When TaNi₂Si₂ (#139) is calculated with LDA, the ΔHf is -0.59 eV per atom.
When Cs₂Rb₄OTe₂ (#12) is calculated with SevenNet-l3i5 (machine-learned potential), the ΔHf is -1.02 eV per atom.
We ran HSE06 on RbCu₃TeSe (#156) and found that its ΔHf is -0.52 eV per atom.
We ran rVV10 on Zr₃PtSe₈ (#164) and found that its ΔHf is -1.07 eV per atom.
When TaCuCo₄ (#216) is calculated with LDA (remark: doubtful: it includes the strain energy of another functional's geometry), the ΔHf is -0.08 eV per atom.
We ran PBEsol on YTaN₂O (#46) and found that its ΔHf is -2.06 eV per atom.
When IrIn2 (I4/mcm) is calculated with vdW-DF-cx, the ΔHf is -0.14 eV per atom.
We ran PBEsol on W₂Ni (#65) and found that its ΔHf is 0.12 eV per atom.
We ran r²SCAN on TiNiCuSi₂ (#119) and found that its ΔHf is -0.50 eV per atom.
When Ag₅InO₄ (#10) is calculated with PBEsol, the ΔHf is -0.37 eV per atom.
We ran r²SCAN on TaV₂C₃ (#129) and found that its ΔHf is -0.59 eV per atom.
When VIr3 (P63/mmc) is calculated with MACE-MPA-0 (machine-learned potential), the ΔHf is -0.49 eV per atom.